Computed values

| Formula | Symmetry | Method | Result |
|---|---|---|---|
| LiLu₂NbO₆ | R3 | MACE-MPA-0 (machine-learned potential) | C44 55.99 GPa; Poisson's ratio νH in the Hill approximation 0.245; longitudinal sound speed in the polycrystalline material 4.921 km s⁻¹; isotropic aggregate VS 2.858 km s⁻¹; Debye temperature derived from elastic moduli 401.3 K |
| In₅AlP₆ | P3m1 | PET-MAD-S 1.6 (machine-learned potential) | C44 27.39 GPa; Poisson's ratio νH in the Hill approximation 0.291; Vickers hardness predicted by an empirical model 4.936 GPa; longitudinal sound speed in the polycrystalline material 5.029 km s⁻¹; isotropic aggregate VS 2.730 km s⁻¹; Debye temperature derived from elastic moduli 310.8 K |
| Ni₂RhAl | P4/mmm | PET-OMat-S (machine-learned potential) | C44 113.1 GPa; Poisson's ratio νH in the Hill approximation 0.336 |
| Pd₂In₂Sn | P3̄m1 | PET-MAD-S 1.6 (machine-learned potential) | C44 34.67 GPa; Poisson's ratio νH in the Hill approximation 0.316; longitudinal sound speed in the polycrystalline material 3.732 km s⁻¹; isotropic aggregate VS 1.937 km s⁻¹; Debye temperature derived from elastic moduli 236.7 K |
| HfSiC₂ | P6₃mc | PET-OMAD-S (machine-learned potential) | C44 33.44 GPa; Poisson's ratio νH in the Hill approximation 0.349; longitudinal sound speed in the polycrystalline material 5.763 km s⁻¹; isotropic aggregate VS 2.776 km s⁻¹; Debye temperature derived from elastic moduli 394.6 K |
| NaSr₂InI₆ | R3 | MACE-MPA-0 (machine-learned potential) | C44 6.90 GPa; largest normal-mode wavenumber at the simulation cell's Brillouin-zone center 123.0 cm^-1; Poisson's ratio νH in the Hill approximation 0.347; longitudinal sound speed in the polycrystalline material 2.344 km s⁻¹; isotropic aggregate VS 1.134 km s⁻¹; Debye temperature derived from elastic moduli 105.4 K |
| Y₂PdAg | P4/mmm | PET-OMat-S (machine-learned potential) | C44 32.65 GPa; Poisson's ratio νH in the Hill approximation 0.344; longitudinal sound speed in the polycrystalline material 3.905 km s⁻¹; isotropic aggregate VS 1.906 km s⁻¹; Debye temperature derived from elastic moduli 224.4 K |
| Ga₆N₄PAs | P3m1 | PBEsol | C44 53.83 GPa; Poisson's ratio νH in the Hill approximation 0.274; Vickers hardness predicted by an empirical model 9.954 GPa; longitudinal sound speed in the polycrystalline material 6.142 km s⁻¹; isotropic aggregate VS 3.425 km s⁻¹; Debye temperature derived from elastic moduli 467.9 K |